DFT results

crystal & symmetry & system & method & remark & defect formation enthalpy ΔH$_f$ [eV] \\
\hline
In$_4$Al$_3$As$_4$Sb$_3$ & No. 44 & neutral point defect Sb$_\text{As}$ (site 1 of 4), 28-atom supercell, referenced to the pure elements & r²SCAN & - & 0.50 \\
Cs$_2$SrMgBi$_2$ & No. 115 & neutral point defect Cu$_\text{i}$, 24-atom supercell, referenced to the pure elements & r²SCAN & - & 1.73 \\
Nb$_3$Pd & No. 223 & neutral point defect Va$_\text{Pd}$, 32-atom supercell, Nb-rich conditions & PET-OMAD-S (machine-learned potential) & - & 2.81 \\
VMoPt$_4$Si$_6$ & No. 6 & neutral point defect N$_\text{i}$, 24-atom supercell, referenced to the pure elements & PET-OMat-S (machine-learned potential) & - & 0.94 \\
Hf$_6$Fe$_5$Ni & No. 71 & neutral point defect Hf$_\text{Fe}$ (site 2 of 3), 24-atom supercell, referenced to the pure elements & mBEEF & doubtful: it includes the strain energy of another functional's geometry & 2.75 \\
Y$_4$Sn$_3$ & No. 220 & neutral point defect Sn$_\text{Y}$, 28-atom supercell, Y-rich conditions & HSE06 & doubtful: it includes the strain energy of another functional's geometry & 4.45 \\
Ag$_6$InSb & No. 25 & neutral point defect Ag$_\text{In}$, 32-atom supercell, referenced to the pure elements & HSE06 & doubtful: it includes the strain energy of another functional's geometry & 0.32 \\
Y$_2$Pt$_3$AlSi$_4$ & No. 115 & neutral point defect Va$_\text{Pt}$ (4-fold site), 30-atom supercell, referenced to the pure elements & r2SCAN+SOC & doubtful: it includes the strain energy of another functional's geometry & 3.25 \\